crystal & symmetry & system & functional & remark & result \\
\hline
trigonal HfZr$_2$S$_6$ & P-3m1 & - & MACE-MPA-0 (machine-learned potential) & - & elastic stiffness coefficient c$_{44}$ 28.64 GPa; isotropic Poisson ratio (VRH) 0.219; polycrystalline longitudinal sound velocity 5.409 km s⁻¹; polycrystalline shear wave velocity 3.245 km s⁻¹; Debye temperature from elastic wave velocities 404.6 K \\
trigonal Y$_3$Zn$_2$Ga & P-3m1 & - & DFT-HSE06 & - & cell volume per atom 23 Å^3/atom \\
hexagonal TiCo$_7$ & P-6m2 & -0.75% (0001) biaxial strain & DFT-r2SCAN & doubtful & magnetic moment per atom 1.2 Bohr magnetons per atom \\
rhombohedral Zn$_3$InAlTe$_6$ & R3 & - & DFT-r2SCAN & - & hole effective mass (harmonic mean over directions) 0.392 m_e \\
C6H6N2O2Te & P-1 & +2% biaxial strain in the (001) plane, other dimensions held & rVV10 & - & theoretical minimum direct band gap 2.153 eV \\
monoclinic Na$_2$Sn$_2$O$_5$ & C2/m & - & DFT-PBEsol & - & formation enthalpy -1.6 eV atom⁻¹ \\
Sr2Ca2Sb2Te & I4/mmm & - & DFT-HSE06 & - & theoretical minimum direct band gap 1.028 eV; hole effective mass (harmonic mean over directions) 0.280 m_e \\
Ba2SrO3 & C2/m & C2 order & DFT-r2SCAN & doubtful & hole effective mass (harmonic mean over directions) 1.086 m_e \\
HfCo2NiGe2 & P-4m2 & on the lattice of HfPd2NiGe2 & DFT-PBEsol & - & magnetic moment per atom 0.2 Bohr magnetons per atom \\
SrPbO3 & R-3c & - & PET-OMat-S (machine-learned potential) & - & frequency of the lowest Γ-point optical mode (negative values denote imaginary frequencies) -75.19 1/cm \\
tetragonal Zr$_2$CrIr$_2$CuGa$_2$ & P-4m2 & - & DFT (LDA) & - & magnetic moment per atom 0.2 Bohr magnetons per atom \\
cubic Fe$_2$AgS$_4$ & Fd-3m & - & DFT-r2SCAN & not the ground state & formation enthalpy -0.3 eV atom⁻¹ \\
hexagonal FeCN$_2$ & P6$_3$/mmc & - & PBEsol+DMFT & not the ground state & max. long-lived d moment (PM state) 3.752 μB; largest unscreened (instantaneous) d-shell local moment 3.789 μB \\
cubic KLaHfTiO$_6$ & F-43m & - & DFT-PBEsol & - & formation enthalpy -3.1 eV atom⁻¹ \\
Ga2AlN2P & P3m1 & at 5 GPa & r²SCAN+rVV10 & - & N(E) within ~0.2 eV of E$_F$ 0.071 states/eV per atom \\
tetragonal Ni$_{12}$AlSi$_3$ & P4/mmm & - & mBEEF & - & N(E) within ~0.4 eV of E$_F$ 0.682 states/eV per atom \\